Simulation summary

crystal & space group & system & method & remark & result \\
\hline
VZr4CN4 & P1 & neutral N-site vacancy (site 4 of 4), 30-atom cell, chemical potentials of the pure elements & DFT-PBEsol & - & defect formation energy 3.34 eV \\
In3Ti4 & - & (0001)-oriented slab, thickness ≈ 12 Å, indexed as {0001} in the underlying hexagonal cell, Ga substituted for the outermost In & optB88-vdW & - & density of states within about 0.2 eV of the Fermi level 1.179 states/eV per atom; spin polarisation near the Fermi level 8.40 %; largest spin moment on one atom 0.855 μB \\
Li3CdTi4Al4Ga4 & Fmm2 & - & r2SCAN+SOC & - & density of states within about 0.4 eV of the Fermi level 0.372 states/eV per atom \\
(100) Ga6Mg2Ba surface & Immm & film thickness 4.3 Å & AM05 & doubtful: it includes the strain energy of another functional's geometry & surface energy 0.75 J/m2 \\
SnHfS4 & C2/c & atomically thin sheet, 2L & HSE06+D3 & - & theoretical band gap 1.92 eV \\
ScAg8Zn2 & - & (110) film, about 8 Å thick (on the ordered crystal's own axes) & vdW-DF3-opt2 & - & density of states within about 0.2 eV of the Fermi level 0.444 states/eV per atom \\
(10-10) Ni2Fe surface & P-62m & film thickness 11.7 Å & DFT-PBEsol & - & theoretical band gap 0.00 eV \\
Zr7P4 & P-1 & S-on-P substitution (site 4 of 4), substitution level 1/16 & WC & doubtful: it includes the strain energy of another functional's geometry & substitution energy -0.24 eV \\
(101) anatase TiO2 surface & I41/amd & film thickness 3.5 Å & PBEsol+DMFT & - & largest lasting moment of a d shell in the paramagnet 0.000 μB; largest instantaneous moment of a d shell 1.191 μB \\
Ga8TaTe7 & C2/m & close pair & SCAN+rVV10 & doubtful: it includes the strain energy of another functional's geometry & interaction energy of the pair (negative for attraction) -3.661 eV \\
W2Ti & I4/mmm & - & DFT-r2SCAN & - & density of states within about 0.2 eV of the Fermi level 0.953 states/eV per atom; mean Fermi velocity 4.364 10⁵ m/s \\
AuSnAs & P3m1 & (11-20) surface, 9.8 Å film & optB88-vdW & doubtful: it includes the strain energy of another functional's geometry & surface energy 0.66 J/m2 \\
(100) CrAsTe surface & Pca21 & film thickness 6.3 Å & DFT (LDA) & - & largest spin moment on one atom 3.523 μB \\
(010) GaPdF6 surface & P-1 & film thickness 3.7 Å & DFT-r2SCAN & - & density of states within about 0.2 eV of the Fermi level 1.636 states/eV per atom \\
rock-salt HfN & Fm-3m & Cu substituting for Hf, 1 in 27 & optPBE-vdW & doubtful & substitution energy 3.46 eV \\
CoRuSc4 & I422 & neutral Sc-on-Co antisite defect, 24-site supercell & AM05 & - & density of states within about 0.4 eV of the Fermi level 1.130 states/eV per atom \\